In$_4$RuSr (space group Pmma, No. 51); r2SCAN meta-GGA; stiffness coefficient c$_{44}$ 42.9 GPa; stiffness coefficient c$_{55}$ 22.1 GPa; stiffness coefficient c$_{66}$ 46.7 GPa
NpSc$_2$Ca$_3$N$_6$ (space group C2/m, No. 12); r2SCAN meta-GGA; CBM effective mass 2.60 m_0